Ag2In2Se3S in C2, arsenic incorporated on the selenium sublattice (AsSe) | the study of a defect (r²SCAN+rVV10, against HSE06's band edges) | defect formation energy for a midgap Fermi level, minimized over the allowed atomic chemical potentials 1.17 eV
Ba6ZrTi4TaN12 in P2_1/m | r²SCAN | B_0 112 GPa
Bi2O2Te in P-3m1 | HSE06 | volume 21 Å³ per atom
Ti4Ni2C3 in P-3m1 | r²SCAN (remark: the magnetic order is undecided) | largest atom-resolved magnetic moment 0.39 μ_B | μ_0M_s 0.00 T | absolute value of the spin polarization at E_F 0.00 % | E(lowest non-FM order) − E(FM) 0.0 meV per magnetic atom
MgIn14TcO24 in P-1 | r²SCAN | volume 13 Å³ per atom
K6OS2 in P-62m | r²SCAN+rVV10 | G 14 GPa | elastic modulus (E) 36 GPa
BaLa15Ni8O32 in P1 | r²SCAN+U | largest atom-resolved magnetic moment 1.62 μ_B | μ_0M_s 0.05 T | E(lowest non-FM order) − E(FM) -29 meV per magnetic atom
K15NaZn8Ge8O31(O2) in P1 | r²SCAN | volume 15 Å³ per atom
Hf5Sn2B8 in P-6m2 | PBEsol, for its lowest face | γ_s 0.72 J m⁻² | electron work function 4.75 eV
Ti3GeSi2 in Pnma | r²SCAN | formation energy from the elements -0.7 eV atom⁻¹
RhNbO4 in Pbcn, (001)-oriented surface | r²SCAN | non-dissociative H2 adsorption energy with the r2SCAN functional -0.81 eV
Y3ThGe3 in R3c, compare: mixture | LDA | volume in the local-density approximation 23.75 Å³ per atom | energy of formation ΔE_f (DFT-LDA) -0.864 eV atom⁻¹
NaCu3Zn2Sn2Se8 in P-4 | r²SCAN+rVV10 | volume 24 Å³ per atom
RhTa7Nb7ReO40 in P1 | r²SCANh | bandgap calculated with spin–orbit coupling (SOC) 2.22 eV | ρ 4.81 g/cm³ | energy above the convex hull of competing phases 97 meV atom⁻¹
Zr2CO in P6_3/mmc, (0001)-oriented surface | RPBE | H adsorption energy (RPBE) -0.88 eV
Pb3As2S8 in R-3c, (10-11)-oriented surface | r²SCAN | E_surf 0.2 J m⁻²
BiReO4 in Cmcm | r²SCAN | G 68 GPa | elastic modulus (E) 177 GPa
Pt2Ti13N12 in I4/mmm | r²SCAN | volume 10 Å³ per atom
Cs2Rh3Se4 in Fmmm, (001)-oriented surface, slab: large | RPBE (remark: relaxed again to a c axis 13% longer than its try's) | ΔE_OH* (RPBE) 1.53 eV | ΔE_OOH* (RPBE) 4.36 eV | ΔE_OH* − ΔE_OOH* calculated with RPBE -2.83 eV
Ag5CuV2O8 in P1 | r²SCAN | net spin moment 0.0 μB per atom
ZnPtO2 in P4_2/mmc | r²SCAN | ρ 9.79 g/cm³ | energy above the convex hull of competing phases 98 meV atom⁻¹ | cohesive energy (E_coh) 4.19 eV atom⁻¹
Ag2BiIClF3 in P-1, (001) surface | r²SCAN | E_surf 0.1 J m⁻²
Sc3Cu2ZnN in Fd-3m | r²SCAN | net spin moment 0.0 μB per atom
Cu(NO3)2 in I4_1/a | r²SCAN+rVV10 (remark: with most of the surface rearranged) | ⟨γ⟩_Wulff 0.13 J m⁻² | Wulff area fraction of the main facet family 70 % | equilibrium morphology flatness 1 | elongation of the equilibrium morphology 1.17 | equilibrium morphology sphericity 0.80 | formation energy at a particle size of 5 nm -0.356 eV atom⁻¹
K2Ni3S4 in Fmmm | r²SCAN | B_0 31 GPa
AcNi2As2 in Pnma | PBEsol | formation energy from the elements -0.8 eV atom⁻¹
Ba7Hf4O13(O2)2 in C2/c | r²SCAN+rVV10 | net spin moment 0.0 μB per atom
LiGd7Cu15TaO32 in P1 | r²SCAN+U | G 69 GPa | elastic modulus (E) 182 GPa
LaPd3Be2 in P6/mmm | r²SCAN | net spin moment 0.0 μB per atom
Zn8SnS8Cl4 in P-42m | r²SCAN+rVV10 | net spin moment 0.0 μB per atom
Ta4Ir2N in Fd-3m, (100)-oriented surface | r²SCAN | E_vac − E_F 3.8 eV
SrBON in P2_1/c | HSE06 | theoretical lowest direct bandgap 4.81 eV